Calculated properties

Compound & Space group & Case & Theory & Remark & Result \\
\hline
Cd2SeS & R3m & (01-15) surface & r2SCAN+rVV10 & may be polar & surface energy γ 0.7 J/m2 \\
Zn$_{2}$HgMg$_{2}$Se$_{5}$ & I$\bar{4}$m2, No. 119 & - & r²SCAN & - & r2SCAN-BTE κ$_{l}$ ∥ a at 300 K 3.20 W/(m K); phonon thermal conductivity along b at 300 K from r²SCAN Boltzmann transport calculations 3.20 W/(m K); κ$_{ph}$ ∥ c (300 K, BTE, r2SCAN) 1.17 W/(m K); cutoff MFP giving half of the total lattice thermal conductivity at 300 K by the BTE with the r2SCAN meta-GGA 14.4 nm; Tr(κ$_{L}$)/3 of the isotopically pure material at 300 K (BTE, r2SCAN functional) 2.62 W/(m K); proportion of heat-carrying phonon scattering due to four-phonon interactions in an r2SCAN BTE calculation at 300 K 24.8 % \\